| Formula | System | Functional | Remark | Result |
|---|---|---|---|---|
| amorphous Ga-Zn oxide (Ga:Zn = 1:5) | O atom (neighbours Ga at 1.84 Å (which has 4 O), Zn at 1.91 Å (3 O), Zn at 1.99 Å (4 O); 3.03 Å from the defect) at an O vacancy (charge +2; the missing O was bonded to 1 Ga and 3 Zn; nearest metals Zn at 2.3 Å, Zn at 2.4 Å, Zn at 2.5 Å, Ga at 3.1 Å and Zn at 3.4 Å), 1 eV broadening, energy scale calibrated to ZnO's measured peak | LAK with a full core hole on r2SCAN geometries | not checked against measurements; a learned potential made the glass; includes a lasting rearrangement of the glass | O K-edge σ_abs at peak 1 of 2 1.07 Mb; oxygen K-edge photoabsorption cross section at peak 2 of 2 0.46 Mb |
| amorphous In-Ga-Zn oxide (In:Ga:Zn = 3:2:1) | O atom (neighbours Ga at 1.92 Å (which has 4 O), Ga at 1.96 Å (4 O), Ga at 1.97 Å (4 O), In at 2.45 Å (6 O); 2.22 Å from the defect) at an O vacancy (charge +2; the missing O was bonded to 1 In and 2 Ga; nearest metals Ga at 1.9 Å, Ga at 2.1 Å, In at 2.1 Å, In at 3.3 Å and Ga at 3.5 Å), 1 eV broadening, energy scale calibrated to ZnO's measured peak | r2SCAN with a full core hole | not checked against measurements; a learned potential made the glass; includes a lasting rearrangement of the glass | O K-edge σ_abs at peak 1 of 4 1.67 Mb; oxygen K-edge photoabsorption cross section at peak 2 of 4 0.83 Mb; O K-edge XAS peak height (absolute cross section, 3rd of 4 peaks) 0.47 Mb; O K-edge absorption cross section at the 4th of 4 peaks 0.42 Mb |
| a-InGaO (In:Ga = 2:1) | O atom (of a hydroxyl; neighbours In at 2.11 Å (which has 5 O), In at 2.25 Å (5 O), In at 2.31 Å (6 O); H at 0.989 Å; 0.99 Å from the defect) at interstitial H (charge +1; as a hydroxyl; nearest metals In at 2.5 Å, In at 2.6 Å, Ga at 2.6 Å, In at 2.6 Å and In at 2.7 Å), 1 eV broadening, energy scale calibrated to ZnO's measured peak | r2SCAN with half a core hole | not checked against measurements; a learned potential made the glass | O K-edge σ_abs at peak 1 of 2 1.08 Mb; oxygen K-edge photoabsorption cross section at peak 2 of 2 1.25 Mb |
| a-InZnO (In:Zn = 1:5) | O atom (neighbours Zn at 1.96 Å (which has 4 O), Zn at 2.00 Å (5 O), In at 2.16 Å (6 O), In at 2.18 Å (6 O)), defect-free, quenched sample 1, 1 eV broadening, energy scale calibrated to ZnO's measured peak | r2SCAN with half a core hole | not checked against measurements; a learned potential made the glass | O K-edge σ_abs at peak 1 of 2 0.80 Mb; oxygen K-edge photoabsorption cross section at peak 2 of 2 1.08 Mb |
| a-InZnO (In:Zn = 5:1) | O atom (neighbours In at 2.16 Å (which has 6 O), In at 2.16 Å (6 O), In at 2.18 Å (6 O)), defect-free, quenched sample 5, 1 eV broadening, energy scale calibrated to ZnO's measured peak | r2SCAN with a full core hole | not checked against measurements; a learned potential made the glass | O K-edge σ_abs at peak 1 of 2 0.95 Mb; oxygen K-edge photoabsorption cross section at peak 2 of 2 0.73 Mb |
| a-GaZnO (Ga:Zn = 1:2) | O atom (neighbours Zn at 1.91 Å (which has 4 O), Zn at 1.91 Å (4 O), Zn at 1.95 Å (4 O)), defect-free, quenched sample 4, 1 eV broadening, energy scale calibrated to ZnO's measured peak | r2SCAN with half a core hole | not checked against measurements; a learned potential made the glass | O K-edge σ_abs at peak 1 of 3 1.26 Mb; oxygen K-edge photoabsorption cross section at peak 2 of 3 0.60 Mb; O K-edge XAS peak height (absolute cross section, 3rd of 3 peaks) 0.49 Mb |
| a-GaZnO (Ga:Zn = 2:1) | O atom (neighbours Ga at 1.87 Å (which has 5 O), Ga at 1.92 Å (3 O), Zn at 1.93 Å (4 O); 3.07 Å from the defect) at an O vacancy (charge 0; the missing O was bonded to 3 Ga; nearest metals Ga at 1.6 Å, Ga at 1.7 Å, Ga at 2.4 Å, Ga at 2.8 Å and Zn at 3.1 Å), 1 eV broadening, energy scale calibrated to ZnO's measured peak | r2SCAN with a full core hole | not checked against measurements; a learned potential made the glass; includes a lasting rearrangement of the glass | O K-edge σ_abs at peak 1 of 3 0.83 Mb; oxygen K-edge photoabsorption cross section at peak 2 of 3 1.03 Mb; O K-edge XAS peak height (absolute cross section, 3rd of 3 peaks) 0.62 Mb |
| amorphous Ga-Zn oxide (Ga:Zn = 5:1) | O atom (neighbours Ga at 1.82 Å (which has 4 O), Ga at 1.85 Å (4 O), Ga at 1.95 Å (5 O)), defect-free, quenched sample 1, 1 eV broadening, energy scale calibrated to ZnO's measured peak | r2SCAN with half a core hole | not checked against measurements; a learned potential made the glass | O K-edge σ_abs at peak 1 of 3 1.23 Mb; oxygen K-edge photoabsorption cross section at peak 2 of 3 1.10 Mb; O K-edge XAS peak height (absolute cross section, 3rd of 3 peaks) 0.93 Mb |
| amorphous InGaZnO4 of low density (4.75 g/cm³) | O atom (neighbours Zn at 1.86 Å (which has 3 O), Ga at 1.93 Å (4 O), Ga at 1.98 Å (5 O); 3.73 Å from the defect) at an O vacancy (charge +2; the missing O was bonded to 2 In and 1 Zn; nearest metals In at 2.5 Å, Zn at 2.6 Å, In at 2.7 Å, Ga at 3.3 Å and Ga at 3.6 Å), 1 eV broadening, energy scale calibrated to ZnO's measured peak | r2SCAN with a full core hole | not checked against measurements; a learned potential made the glass; the structure isn't a minimum in HSE06; includes a lasting rearrangement of the glass | O K-edge σ_abs at peak 1 of 3 1.58 Mb; oxygen K-edge photoabsorption cross section at peak 2 of 3 0.50 Mb; O K-edge XAS peak height (absolute cross section, 3rd of 3 peaks) 0.47 Mb |
| amorphous In-Ga oxide (In:Ga = 1:2) | O atom (neighbours Ga at 1.80 Å (which has 5 O), Ga at 1.89 Å (6 O), In at 2.14 Å (6 O)), defect-free, quenched sample 2, 1 eV broadening, energy scale calibrated to ZnO's measured peak | r2SCAN with a full core hole | not checked against measurements; a learned potential made the glass | O K-edge σ_abs at peak 1 of 3 1.12 Mb; oxygen K-edge photoabsorption cross section at peak 2 of 3 0.76 Mb; O K-edge XAS peak height (absolute cross section, 3rd of 3 peaks) 0.82 Mb |
| a-InZnO (In:Zn = 1:1) | O atom (neighbours Zn at 1.89 Å (which has 4 O), Zn at 1.96 Å (4 O), In at 2.11 Å (5 O)), defect-free, quenched sample 7, 1 eV broadening, energy scale calibrated to ZnO's measured peak | LAK with a full core hole on r2SCAN geometries | not checked against measurements; a learned potential made the glass | O K-edge σ_abs at peak 1 of 4 0.82 Mb; oxygen K-edge photoabsorption cross section at peak 2 of 4 0.66 Mb; O K-edge XAS peak height (absolute cross section, 3rd of 4 peaks) 0.44 Mb; O K-edge absorption cross section at the 4th of 4 peaks 0.41 Mb |
| a-InGaZnO (In:Ga:Zn = 2:1:1) | O atom (neighbours In at 2.12 Å (which has 5 O), In at 2.19 Å (6 O), In at 2.20 Å (6 O), In at 2.24 Å (6 O)), defect-free, quenched sample 8, 1 eV broadening, energy scale calibrated to ZnO's measured peak | r2SCAN with a full core hole | not checked against measurements; a learned potential made the glass | O K-edge σ_abs at peak 1 of 2 1.32 Mb; oxygen K-edge photoabsorption cross section at peak 2 of 2 0.86 Mb |
| amorphous In-Ga oxide (In:Ga = 1:5) | O atom (of a hydroxyl; neighbours Ga at 1.87 Å (which has 5 O), In at 2.19 Å (5 O); H at 0.978 Å; 0.98 Å from the defect) at interstitial H (charge +1; as a hydroxyl; nearest metals Ga at 2.4 Å, Ga at 2.5 Å, In at 2.7 Å, Ga at 2.8 Å and Ga at 3.0 Å), 1 eV broadening, energy scale calibrated to ZnO's measured peak | LAK with a full core hole on r2SCAN geometries | not checked against measurements; a learned potential made the glass | O K-edge σ_abs at peak 1 of 2 1.30 Mb; oxygen K-edge photoabsorption cross section at peak 2 of 2 1.39 Mb |
| a-InZnO (In:Zn = 2:1) | O atom (neighbours In at 2.09 Å (which has 5 O), In at 2.12 Å (5 O), In at 2.13 Å (6 O)), defect-free, quenched sample 1, 1 eV broadening, energy scale calibrated to ZnO's measured peak | r2SCAN with half a core hole | not checked against measurements; a learned potential made the glass | O K-edge σ_abs at peak 1 of 2 1.22 Mb; oxygen K-edge photoabsorption cross section at peak 2 of 2 0.75 Mb |
| a-InGaZnO (In:Ga:Zn = 1:2:1) | O atom (neighbours Ga at 1.81 Å (which has 4 O), Zn at 1.83 Å (3 O), Zn at 1.96 Å (4 O); 2.87 Å from the defect) at an O vacancy (charge +2; the missing O was bonded to 1 In, 1 Ga and 1 Zn; nearest metals Zn at 2.4 Å, Ga at 2.8 Å, In at 2.9 Å, Ga at 3.1 Å and Ga at 3.2 Å), 1 eV broadening, energy scale calibrated to ZnO's measured peak | r2SCAN with a full core hole | not checked against measurements; a learned potential made the glass | O K-edge σ_abs at peak 1 of 3 1.27 Mb; oxygen K-edge photoabsorption cross section at peak 2 of 3 0.87 Mb; O K-edge XAS peak height (absolute cross section, 3rd of 3 peaks) 0.38 Mb |
| a-InGaO (In:Ga = 3:1) | O atom (neighbours Ga at 1.91 Å (which has 4 O), Ga at 2.06 Å (5 O), In at 2.24 Å (6 O), In at 2.30 Å (5 O); 2.44 Å from the defect) at an O vacancy (charge 0; the missing O was bonded to 2 In and 1 Ga; nearest metals In at 1.9 Å, In at 2.1 Å, Ga at 2.1 Å, In at 3.4 Å and In at 3.5 Å), 1 eV broadening, energy scale calibrated to ZnO's measured peak | r2SCAN with half a core hole | not checked against measurements; a learned potential made the glass; it may ionize in a larger cell | O K-edge σ_abs at peak 1 of 4 0.69 Mb; oxygen K-edge photoabsorption cross section at peak 2 of 4 0.97 Mb; O K-edge XAS peak height (absolute cross section, 3rd of 4 peaks) 1.20 Mb; O K-edge absorption cross section at the 4th of 4 peaks 0.43 Mb |